Calculated properties

ordered GdBr₀.₅Cl₁.₅ (P3m1)
functional: r²SCAN
calculated density: 4.88 g/cm³
ΔE vs. competing phases: 3 meV per atom
cohesive energy per atom: 4.47 eV per atom

HfGeTe (P4/nmm)
functional: GGA-PBE
calculated density: 9.68 g/cm³
ΔE vs. competing phases: 10 meV per atom
cohesive energy per atom: 4.84 eV per atom
Fermi-level density of states: 0.15 per eV per atom
measured: density 9.88 g/cm³ (tetragonal, X-ray density)

intermetallic HfCoSn (P6̄2m), spin polarisation off
functional: r²SCAN
calculated density: 11.57 g/cm³
cohesive energy per atom: 5.13 eV per atom
Fermi-level density of states: 0.29 per eV per atom

BaSc₂OF₆ (Cmmm)
functional: r²SCAN
calculated density: 4.16 g/cm³
cohesive energy per atom: 5.94 eV per atom